DFT results

When an O atom (bonded to 1 In, 1 Ga and 1 Zn; 3.32 Å from the defect) at an O vacancy (charge 0; the missing O was bonded to 1 In and 3 Zn; nearest metals Zn at 1.7 Å, Zn at 1.9 Å, In at 2.0 Å, Zn at 2.5 Å and Ga at 3.5 Å) in amorphous InGaZnO4 (a-InGaZnO4) is calculated with DFT-r2SCAN (remark: such values missed their lab check; a learned potential made the glass; it may ionize in a larger cell), the quadrupole coupling C_Q of ¹⁷O is 4.48 MHz and the field-gradient asymmetry η is 0.85.
When an O atom (bonded to 1 Ga and 3 Zn at 1.84 to 2.07 Å) in amorphous In-Ga-Zn oxide (In:Ga:Zn = 1:1:2) (defect-free, quenched sample 3) is calculated with DFT-r2SCAN (remark: such values missed their lab check; a learned potential made the glass; the sign means little, as η is near 1), the quadrupole coupling C_Q of ¹⁷O is 1.88 MHz and the field-gradient asymmetry η is 0.94.